Crystal	System	Method	Remark	Effective harmonic phonon energy of the q = +2 potential energy curve in the +2/+1 configuration coordinate diagram [meV]	S (q = +1, from the q = +2 geometry)	Effective harmonic phonon energy of the q = +1 potential energy curve in the +2/+1 configuration coordinate diagram [meV]	Full width at half maximum of the emission band at 0 K for electron capture at charge +2 [eV]
m-HfO<sub>2</sub>	O self-interstitial complexed with a H interstitial (O<sub>i</sub>–H<sub>i</sub>), total magnetic moment 1 μB for q = +2 and 0 μB for q = +1, metastable configuration at q = +1	HISS	the pair isn't bound at some charges; one vibration describes it poorly; one charge is only metastable; such values missed their lab check	25	54	30	0.41